DFT results

| compound | space group | case | method | result |
|---|---|---|---|---|
| Zn3Y | Pm-3m, cubic | - | r2SCAN | crystallographic density D_x 6.243 g/cc; nearest-neighbor distance averaged over all atoms 2.993 angstrom; a 4.232 angstrom; average distance from the Zn site to its 12 nearest neighbors 2.993 angstrom |
| HgZn3SeTe3 | Amm2 | - | PET-MAD-S 1.6 (machine-learned potential) | lowest zone-centre optic mode frequency (negative when imaginary) 21.59 cm^-1; Tr(κ_L)/3 at 300 K 1.849 W m⁻¹ K⁻¹; average lattice thermal conductivity of the isotopically pure crystal at 300 K 1.880 W m⁻¹ K⁻¹ |
| V9Ti2Re | Cmmm, orthorhombic | +2% biaxial strain in the (010) plane | HSE06 | volume per atom 14 Å³ per atom |
| Cs2TiCl4Br2 | C2/m, monoclinic | - | PBEsol | calculated energy band gap 1.9 eV |